Computed values

crystal & space group & system & functional & result \\
\hline
Nb₂Te₉ & P1̄ & - & AMSET without the carriers' screening of phonons (r2SCAN's bands fitted to HSE06's, with spin-orbit coupling) & n-type Seebeck coefficient S (10¹⁹ cm⁻³, 300 K, AMSET) -379 uV/K; polar optical phonon scattering rate of electrons in the pure crystal at 300 K 40.8 per ps; ratio of POP to total scattering rate for electrons in the pristine crystal at T = 300 K 80 % \\
stannite Cu2ZnGeS4 & I-42m & temperature: 300, bands: hse06, carriers: electrons, doping: 19 & AMSET without the carriers' screening of phonons (r2SCAN's bands fitted to HSE06's, with spin-orbit coupling) & n-type Seebeck coefficient S (10¹⁹ cm⁻³, 300 K, AMSET) -127 uV/K; AMSET-calculated power factor (PF) at 300 K, maximised over electron concentration 4.6 μW/(cm K²); AMSET power factor at 300 K and optimal electron doping along the most favourable axis 4.8 μW/(cm K²); AMSET n-type PF_best/PF_worst at 300 K and the optimal doping for the best axis 1.1; peak n-type ZT at 300 K with an assumed lattice thermal conductivity 0.13 \\